| compound | space group | functional | result |
|---|---|---|---|
| trigonal SrMgRh2Ga2 | P-3m1, #164 | r2SCAN | strontium electric field gradient (Vzz) -3.14 ×10²¹ V/m²; Sr-site field-gradient asymmetry parameter 0.00; modulus of the strontium nuclear quadrupole coupling e²Qq/h 23.1 MHz; highest pure quadrupole resonance frequency of strontium 3.86 MHz; magnesium electric field gradient (Vzz) 1.65 ×10²¹ V/m²; Mg-site field-gradient asymmetry parameter 0.00 |
| rhombohedral Ca2Au17 | R-3m, #166 | r2SCAN | plasma frequency ωp 4.52 eV; rms Fermi velocity ⟨v_F²⟩^(1/2) 8.03 ×10⁵ m/s; ρλ 20.7 ×10⁻¹⁶ Ω m²; lowest Drude plasma frequency 3.73 eV; Drude plasma energy (maximum over directions) 5.77 eV; product of bulk resistivity and mean free path (ρ0λ) along the optimal axis 14.1 ×10⁻¹⁶ Ω m² |